Simulation summary

DFT-PBEsol gives Ti4N4SO (Cm) (remark: doubtful: it includes the strain energy of another functional's geometry) an E_mix (ref. Ti₂N₂O and Ti₂N₂S, both Cmc21) of 2.703 meV per atom.